We ran r2SCAN meta-GGA on the (100) face of NbO₂ (I4₁/a) and found that its specific surface energy is 1.24 J/m².

When MgHf3Mo (P3) is calculated with r2SCAN meta-GGA, the V/N is 20.9 A^3/atom.

We ran r²SCAN+U+rVV10 on Bi2CoSnO6 (C2/c) and found that its V/N is 13.3 A^3/atom.

When ScZr3O3N3 (R-3) is calculated with r2SCAN meta-GGA, the compression modulus is 200 GPa.

When RbTiCdAs2 (Pbcm) is calculated with r2SCAN meta-GGA, the V/N is 24.9 A^3/atom.

We ran r²SCAN+rVV10 on SrSn₂ (R3̄m) and found that its formation enthalpy is -0.63 eV/atom.

We ran r2SCAN meta-GGA on Sc₄MnRh₆Si₆ (Im3̄m) and found that its compression modulus is 134 GPa.

We ran r2SCAN meta-GGA on Sr₃YFeN₄ (P2₁/m) and found that its formation enthalpy is -1.01 eV/atom.

When Cu2TaO3 (P2) is calculated with r2SCAN meta-GGA, the density is 7.54 g/cm^3, the decomposition energy ΔE_d (compound minus competing phases) is 42 meV atom⁻¹, the energy of cohesion is 5.93 eV/atom and the density of states at the Fermi level is 0.05 per eV per atom.

We ran r²SCAN+rVV10 on Zr₃Se₅ (Cc) and found that its V/N is 24.1 A^3/atom.

We ran r²SCAN+rVV10 on IrSe₂ (Pnma) (NM calculation) and found that its density is 9.90 g/cm^3 and its energy of cohesion is 4.75 eV/atom.

We ran r2SCAN meta-GGA on NiInGe (Pnma) and found that its V/N is 16.8 A^3/atom.